Computed values

amorphous indium gallium zinc oxide with an atomic ratio of In:Ga:Zn = 1:3:2, O atom (bonded to 3 Ga; 3.47 Å from the defect) at interstitial H (charge -1; as a hydroxyl; nearest metals Ga at 2.4 Å, Zn at 2.6 Å, In at 2.9 Å, Zn at 3.0 Å and Zn at 3.0 Å) by r2SCAN (remark: such values missed their lab check; a learned potential made the glass; metals trap two of the electrons, and in HSE06 such forms are almost never as stable as charge +1; includes a lasting rearrangement of the glass) -> electric quadrupole coupling constant C_Q of the O-17 nucleus 6.02 MHz, electric-field-gradient (EFG) asymmetry η 0.42
amorphous In-Ga-Zn oxide (In:Ga:Zn = 1:4:1), O atom (neighbours Ga at 1.82 Å (which has 3 O), Zn at 1.88 Å (4 O), Zn at 1.94 Å (4 O); 2.67 Å from the defect) at an O vacancy (charge +1; the missing O was bonded to 3 Ga; nearest metals Ga at 1.8 Å, Ga at 2.0 Å, Ga at 2.2 Å, Zn at 2.9 Å and Ga at 2.9 Å) by HSE06 on r2SCAN geometries (remark: not checked against measurements; a learned potential made the glass; it may ionize in a larger cell; this form is never the stable one in HSE06) -> ¹⁷O isotropic hyperfine coupling constant -60.5 MHz, smallest-magnitude principal value of the ¹⁷O hyperfine tensor -44.4 MHz, ¹⁷O hyperfine principal value (intermediate in magnitude) -44.8 MHz, principal ¹⁷O HFCC (largest in magnitude) -92.2 MHz
monoclinic HfO2 (P21/c), interstitial F next to interstitial H, net spin 1 μB at charge +1 and 0 μB at charge 0 by DD-r2SCAN (remark: such values missed their lab check) -> effective phonon energy at charge +1, +1/0 configuration coordinate 28 meV, ΔE_rel at q = 0, initial geometry q = +1 1.73 eV, Huang–Rhys factor in charge state 0, starting from the geometry of charge state +1 50, effective phonon energy at charge 0, +1/0 configuration coordinate 31 meV, PL FWHM (0 K, electron capture, initial charge +1) 0.61 eV
Sn-doped polar orthorhombic (Pca2_1) ZrO₂ with Sn on 3.12% of the cation sites and uncompensated vacancies on 3.12% of the O sites, stress-free, one quasi-random Zr31SnO62 cell, single domain, axis 1 the long one and 3 along the polarization as counted from fluorite by r2SCAN (remark: not checked against measurements) -> elastic constant C44 80 GPa, elastic constant C55 75 GPa, elastic constant C66 104 GPa
HfO₂ with the monoclinic P21/c structure and dual cation substitution by La (12.5%) and W (6.25%), stress-free, one quasi-random Hf26La4W2O64 cell by r2SCAN+rVV10 (remark: the monoclinic phase is strongly distorted) -> ⟨Z*⟩ of La 4.29 e, ⟨Z*⟩ of Hf 5.23 e, ⟨Z*⟩ of W 7.12 e, ⟨Z*⟩ of O -2.61 e
Ce:HfO₂ in the non-polar Pbcn phase, 6.25% Ce on cation sites, clamped to the polar phase's (001) plane at -3% biaxial strain, in its own lowest orientation, one quasi-random Hf30Ce2O64 cell by PBEsol (remark: not checked against measurements) -> total energy difference with respect to the Pca2_1 ferroelectric film -0.7 meV per formula unit
Si(100)-(2×1):H with one H per dimer atom, reaction Ge2H6 → GeH2(GeH3)* + H* (opening one of the surface's Si-Si bonds), 1.18 nm² cell, gas at 10 Pa by transition-state theory on HSE06-D3(BJ)//r2SCAN+rVV10 (remark: r2SCAN+rVV10 missed its lab check on sticking probabilities) -> common logarithm of the net per-site reaction rate in s⁻¹ at 150 °C, competition from other reactions ignored -19.5, common logarithm of the net per-site reaction rate in s⁻¹ at 250 °C, competition from other reactions ignored -15.6, common logarithm of the net per-site reaction rate in s⁻¹ at 350 °C, competition from other reactions ignored -12.9, common logarithm of the net per-site reaction rate in s⁻¹ at 450 °C, competition from other reactions ignored -10.9
β-Si3N4(0001) with 6.0 OH and 6.0 NH per nm², carrying the product of Ru(dmbd)(CO)3 → Ru(dmbd)(CO)2* + CO, H2 adsorbed, 1.50 nm² cell by r2SCAN+rVV10 (remark: the slab has a lower form) -> dipole moment change per cell upon adsorption (positive end outward = positive) 0.00 e Å, adsorption-energy ZPE correction 0.06 eV, entropy of adsorption in the harmonic approximation at 250 °C and 1 bar -72 J/(mol K)
gas-phase dissociation SnMe3(OiPr)⁻ → SnMe3 + OiPr⁻ by ωB97M-V//ωB97X-D3(BJ) (remark: not checked against measurements; the ion is at best metastable) -> energy of dissociation at 0 K 1.53 eV
Si1 Ti1 (Pnma, orthorhombic), Fᵢ diffusion, in the fastest direction, along [010], under 1 bar of F2, as if the solution stayed dilute and no compound formed by RPBE + harmonic transition-state theory on rescaled r2SCAN geometries and vibrations (remark: not checked against measurements) -> log₁₀[Φ/(atoms m⁻¹ s⁻¹)] at 100 °C 8.6, log₁₀[Φ/(atoms m⁻¹ s⁻¹)] at 400 °C 12.7, log₁₀[Φ/(atoms m⁻¹ s⁻¹)] at 800 °C 14.6
gas-phase reaction Al(iPr-amd)(CH3)2 → Al(CH3CH(CH2)NC(CH3)NCH(CH3)CH3)(CH3) + CH4, iPr-amd: N,N'-diisopropylacetamidinate by PBE0-D3(BJ) (remark: not checked against measurements) -> molar reaction enthalpy at 298 K 135.7 kJ mol⁻¹, ΔrS at 298 K, 1 bar 121 J/(mol K)
2×1-reconstructed Si(001), otherwise H-terminated, reaction SiHCl3(g) → SiCl3* + H* (dissociative adsorption; SiCl3 goes to the Si atom and H to the Ge atom) at the two atoms of one dimer (bare Si and bare Ge), 2.36 nm² cell by HSE06-D3(BJ)//r2SCAN+rVV10 (remark: r2SCAN+rVV10 missed its lab check on barriers) -> forward reaction barrier from the adsorbed state 0.58 eV, transition-state energy relative to the separated reactants 0.05 eV, reverse barrier height E_b,rev 2.44 eV, overall energy barrier (largest rise from any state to a later one) 0.58 eV
gaseous SeMe(vinyl), name: methyl(vinyl)selenium by binary-encounter-Bethe (BEB) theory on Hartree-Fock orbitals with an ωB97M-V threshold (remark: not checked against measurements) -> maximum total ionisation cross section by electron impact 12.0 Å², incident electron energy at maximum ionization cross section 67 eV
InGaZnO₄ in the amorphous state, In atom (bonded to 6 O; 2.72 Å from the defect) at an O vacancy holding one H (charge +1; as H on metal; the missing O was bonded to 3 In and 1 Ga; nearest metals In at 2.2 Å, Ga at 2.3 Å, In at 2.3 Å, In at 2.7 Å and Ga at 3.6 Å) by LAK on r2SCAN geometries (remark: such values missed their lab check, which had only other elements; a learned potential made the glass) -> ¹¹⁵In C_Q 223 MHz
Ge(100)-(2×1):H with one H per dimer atom, reaction Ge-H* + SnCl4 → Ge-SnCl3* + HCl, 1.28 nm² cell by r2SCAN+rVV10 -> length of the Sn-Ge bond created by the reaction, measured in the product 2.62 Å
amorphous SiO2 with 4.1 F per nm², surface Si atom (bonded to 3 O, and to O of the adsorbate; 3.3 Å below the adsorbate-free surface's top heavy atom) beside reacted Hf(OMe)4 (split into C3H9HfO3 (on O) and CH3O (on Si)), coverage 0.69 per nm² by r2SCAN ΔSCF on r2SCAN+rVV10 geometries (remark: its lab check passed, but had no case like this; one small patch, and a learned potential made the glass; the surface is metastable, as it has a lower form; other products may be lower) -> Si 2p3/2 binding energy (referenced to the vacuum level of the adsorbate-free surface, calibrated to one measured line) 109.21 eV, ΔE_B(Si 2p3/2) relative to the substrate line -0.30 eV, initial-state part of BE(Si 2p3/2) − BE(substrate Si 2p3/2) -0.18 eV, Si 2p3/2 XPS shift due to final-state effects, measured from the substrate's own peak -0.12 eV